Calculated properties

Task: estimate the r2SCAN result for zinc-blende SiC (3C, F-43m) with 3.12% Te substitution on the Si sublattice (1.5×10²¹ dopants/cm³) (periodic array of neutral dopants, at the undoped r2SCAN lattice, a competing form, site symmetry 3m) (remark: not checked against measurements).
Answer: energy with respect to the energetically favoured geometry of site symmetry -43m -0.010 eV, average Te nearest-neighbor distance 2.083 Å, shortest Te nearest-neighbor distance 2.066 Å, largest first-shell Te–neighbor separation 2.136 Å, Te off-centering distance 0.19 Å and total magnetic moment per dopant 0.67 μ_B